First-principles data

[scalar-relativistic MP2] neutral Mn atom interacting with a neutral Nb atom in vacuum, ΔE = E_pair − ΣE_atom, lowest electronic state identified (remark: not checked against measurements): pair potential V(r) at r = 0.35 Å = 4590.2 eV, pair potential V(r) at r = 0.4 Å = 3191.8 eV, pair potential V(r) at r = 0.45 Å = 2290.3 eV, pair potential V(r) at r = 0.5 Å = 1674.8 eV, pair potential V(r) at r = 0.6 Å = 943.8 eV, pair potential V(r) at r = 0.7 Å = 524.0 eV
[r²SCAN] amorphous mixed oxide of indium, gallium and zinc in the atomic proportions 10:1:1, In atom (neighbours O at 2.02, 2.03 and 2.06 Å; H at 1.79 Å; nearest metal Ga at 3.37 Å; 1.79 Å from the defect) at an O vacancy holding one H (charge +1; as H on metal; the missing O was bonded to 3 In; nearest metals In at 1.8 Å, In at 2.2 Å, In at 2.3 Å, In at 3.2 Å and In at 3.6 Å) (remark: not checked against measurements; a learned potential made the glass; without the cell's charged background, about 0.2 eV higher per unit of positive charge; with the core hole its sign may differ): initial-state chemical shift of the In 1s binding energy from its mean in the defect-free film = 0.72 eV, defect-induced initial-state shift in the In 1s binding energy of the same atom = 0.62 eV
[rev-vdW-DF2] the reaction Rh(CH3CH(CH2)CH3)F2* → RhF2* + CH3CH(CH2)CH3* on Al/Rh-terminated RhAl(110) (remark: this method missed its lab check; no saddle, as the path falls straight to the products): forward barrier on the proposed reaction coordinate, measured from the adsorbed reactant = 0.97 eV
[r²SCAN] amorphous In-Ga-Zn oxide (In:Ga:Zn = 1:2:1), O atom (bonded to 2 Ga and 1 Zn; 3.17 Å from the defect) at an O vacancy (charge +2; the missing O was bonded to 3 Ga; nearest metals Ga at 2.5 Å, Ga at 2.7 Å, Ga at 3.3 Å, Zn at 3.3 Å and Zn at 3.4 Å) (remark: such values missed their lab check; a learned potential made the glass; includes a lasting rearrangement of the glass): ¹⁷O quadrupolar coupling constant C_Q = 4.20 MHz, EFG tensor asymmetry = 0.61